Task: estimate the HSE06-D3(BJ)//r2SCAN+rVV10 result for the etch step (*O)SiCl3 + HCl(g) + H2O(g) → *OH + H2O(g) + SiCl4(g) (HCl breaking the last Si-O back bond, with H2O as the proton's relay; once the site has reacted with 2 HCl) on amorphous SiO<sub>2</sub> with a surface OH density of 4.1 nm⁻² (at the Si that starts bonded to O at 1.61, Cl at 2.01, Cl at 2.03 and Cl at 2.04 Å, whose 1.61 Å bond breaks, 1.45 nm² cell) (remark: not checked against measurements; a proton is already shared or passed in the adsorbed state; one patch of a glass that a learned potential made; one site of one small amorphous model; the surface is metastable, as it has a lower form).
Answer: co-adsorption energy of both molecules before reaction (negative if bound) -1.09 eV